r2SCAN-L run on TiNbCo2Al10 in I4/mmm (remark: doubtful: it includes the strain energy of another functional's geometry) finished: energy of mixing from NbCoAl5 and TiCoAl5 in the P4/mmm structure = -2.024 meV/atom